Simulation summary

CuK4CsO2Se (P4/mmm) by r²SCAN+D3(BJ)-ATM (remark: doubtful) => average electron effective mass 0.79 m_0
Li2SnGeS4 (I-42m) by OFR2 => average volume per atom 20 Å³ per atom
HfFeIrIn (F-43m) by vdW-DF => average volume per atom 17 Å³ per atom
La2C (P4/mmm) by SevenNet-0 (machine-learned potential) (remark: without LO-TO splitting) => highest optical phonon frequency at Γ 188 cm^-1
PtSr2H4 (I4/mmm), +2% equibiaxial strain in (001), other strain components zero by SevenNet-l3i5 (machine-learned potential) => lowest optical-branch frequency at the BZ center (negative for an imaginary mode) 55.44 cm^-1
CsMgBeBr5 (P1), on the lattice of CsMgBeCl5 by WC => theoretical energy gap 4.2 eV
Ba3SrS4 (R-3m) by DFT-r2SCAN => static relative permittivity 12
1T-tantalum(IV) telluride (P-3m1) by vdW-DF-cx (remark: without LO-TO splitting) => highest optical phonon frequency at Γ 217 cm^-1
Pb3SnSTeSe2 (Pmm2), +2% axial strain along [100] at fixed cross-section by DFT-r2SCAN => theoretical direct gap E_g,dir 0.557 eV
Cd4Be2SeTe5 (P3m1) by DFT-PBEsol => hole eff. mass (directional harmonic avg.) 0.232 m_0
Zn2HgMgSe4 (P-4m2) by DFT-r2SCAN => theoretical direct gap E_g,dir 1.195 eV
Al3GaN3P (Amm2), pressure: 6 GPa by r²SCAN+D3(BJ) => theoretical energy gap 0.0 eV